{"compound": "Na(110) (Im-3m)/Zr5Te6(11-20) (P-3m1), coincidence cell 3", "method": "r2SCAN+rVV10", "work per unit area to separate the interface into two free surfaces [J m⁻²]": 0.838, "minimum distance across the interface d_min [Å]": 2.95, "contact potential difference V_CPD [eV]": -1.56}
{"compound": "SrF2(111) (Fm-3m)/InP(111)A (F-43m) heterostructure, coincidence cell 3", "method": "r2SCAN+rVV10 with HSE06 band edges", "valence band offset of the film with respect to the substrate [eV]": -5.29, "conduction band offset of the film with respect to the substrate [eV]": 2.40, "observed": "the interface of SrF2 with InP: valence band offset 6.4 eV (in size, (001) face, photoemission), conduction band offset 3.46 eV (in size, (001) face, photoemission)"}
{"compound": "Ag(100) (Fm-3m)/Al4CO4(010) (Cmc2_1), coincidence cell 2", "method": "r2SCAN+rVV10", "remark": "this method failed a lab check: work of separation", "work per unit area to separate the interface into two free surfaces [J m⁻²]": 0.754}
{"compound": "F-43m InAs(110) on P21/m ZrS3(001), fit 2", "method": "r2SCAN+rVV10 with HSE06 band edges", "valence band offset of the film with respect to the substrate [eV]": 1.59, "conduction band offset of the film with respect to the substrate [eV]": -0.0813}
{"compound": "CsGeI3(11-20) (R3m)/CaO(100) (Fm-3m)", "method": "r2SCAN+rVV10", "work per unit area to separate the interface into two free surfaces [J m⁻²]": 0.173, "minimum distance across the interface d_min [Å]": 3.20, "interface dipole Δ [eV]": 0.116}
{"compound": "Mo0.25W0.75Te2/SnS bilayer", "method": "r2SCAN+rVV10 with HSE06 band edges", "conduction band offset of the top layer with respect to the bottom layer [eV]": -0.648}
{"compound": "Al4C3(0001) (R-3m)/Li2O(111) (Fm-3m) heterostructure", "method": "r2SCAN+rVV10 with HSE06 band edges", "valence band offset of the film with respect to the substrate [eV]": 3.88, "conduction band offset of the film with respect to the substrate [eV]": -0.648}
{"compound": "P-3m1 SrMg2Bi2(0001) on P-3m1 Ag2BaS2(0001)", "method": "r2SCAN+rVV10 with HSE06 band edges", "valence band offset of the film with respect to the substrate [eV]": 1.49, "conduction band offset of the film with respect to the substrate [eV]": 0.0698}
{"compound": "interface between Pt(111) and rutile-type TiO2(110)", "method": "r2SCAN+rVV10", "equilibrium interface separation deq [Å]": 1.99}
{"compound": "TiN(100) (Fm-3m)/BaAgP(10-10) (P6_3/mmc)", "method": "r2SCAN+rVV10", "minimum distance across the interface d_min [Å]": 2.34, "interface dipole Δ [eV]": -0.390}
{"compound": "Ta2O5(110) (C2/c)/PbTiO3(100) (Pm-3m)", "method": "r2SCAN+rVV10", "work per unit area to separate the interface into two free surfaces [J m⁻²]": 1.71, "minimum distance across the interface d_min [Å]": 1.77, "interface dipole Δ [eV]": 0.228}
{"compound": "F-43m ZnS(110) on F-43m SiGe(110)", "method": "r2SCAN+rVV10 with HSE06 band edges", "valence band offset of the film with respect to the substrate [eV]": -2.05, "conduction band offset of the film with respect to the substrate [eV]": 0.343}
{"compound": "SrTiO3(100) (Pm-3m) covered by NbN(100) (Fm-3m)", "method": "r2SCAN+rVV10 with HSE06 band edges", "remark": "this method failed a lab check: a barrier's change between two metals on one substrate", "Schottky barrier to the conduction band [eV]": 0.0721, "Schottky barrier to the valence band [eV]": 3.26}
{"compound": "HfC(100) (Fm-3m)/TaSi2(10-10) (P6_422)", "method": "r2SCAN+rVV10", "work per unit area to separate the interface into two free surfaces [J m⁻²]": 2.78, "minimum distance across the interface d_min [Å]": 1.95, "contact potential difference V_CPD [eV]": 0.260}
{"compound": "ThN(100) (Fm-3m)/Co2MnSn(100) (Fm-3m), coincidence cell 2", "method": "r2SCAN+rVV10", "work per unit area to separate the interface into two free surfaces [J m⁻²]": 3.10, "minimum distance across the interface d_min [Å]": 1.99, "contact potential difference V_CPD [eV]": -1.95}
{"compound": "Fm-3m HoAs(100) on F-43m ZnS(110)", "method": "r2SCAN+rVV10 with HSE06 band edges", "remark": "this method failed a lab check: a barrier's change between two metals on one substrate; 4f levels left out", "Schottky barrier to the conduction band [eV]": 1.47, "Schottky barrier to the valence band [eV]": 1.94}